Crystal & Symmetry & Case & Functional & Result \\
\hline
Mg3 N4 U1 & P2/c & - & DFT-HSE06 & volume 11 Å³ per atom \\
Ag1 Br3 Hg1 & C2/m & - & r2SCAN+D4 & volume 30 Å³ per atom \\
Fe3 Hf2 Ir1 & P6$_{3}$/mmc & - & DFT-r2SCAN & bulk modulus 182 GPa \\
ordered Ta$_{0.5}$Nb$_{2.5}$C$_{2}$ & C2/m & (001) surface plane & r2SCAN+rVV10 & work function 3.4 eV \\